{"formula": "solid Ru(C17H29)(C13H19) (C17H29 has SMILES CC(C)(C)c1cc(C(C)(C)C)[c-](C(C)(C)C)c1, C13H19 has SMILES C=C(C)[CH-]C1=CCC2CC1C2(C)C)", "case": "molecular crystal, space group P212121, 4 formula units per primitive cell, hypothetical packing copied from the Fe analogue", "xc": "r2SCAN+rVV10//rev-vdW-DF2", "remark": "the same calculation in rev-vdW-DF2 missed its lab check on differences between like compounds", "static sublimation energy without vibrational contributions [kJ mol⁻¹]": 144.8, "approximate solid-to-gas enthalpy change at 298 K (static energy change − 2RT) [kJ mol⁻¹]": 139.8}
{"formula": "solid Fe(C12H12) (C12H12 has SMILES c1c[cH-]c(CCc2ccc[cH-]2)c1)", "case": "molecular crystal, space group Pbca, 8 formula units per primitive cell", "xc": "rev-vdW-DF2", "remark": "this method missed its lab check on differences between like compounds; this functional's sublimation energies depend on the pseudopotentials", "static sublimation energy without vibrational contributions [kJ mol⁻¹]": 92.5, "approximate solid-to-gas enthalpy change at 298 K (static energy change − 2RT) [kJ mol⁻¹]": 87.6, "E(unrelaxed isolated molecule) − E(crystal per molecule) [kJ mol⁻¹]": 93.9, "negative of the monomer deformation energy in the crystal (−E_def) [kJ mol⁻¹]": -1.4}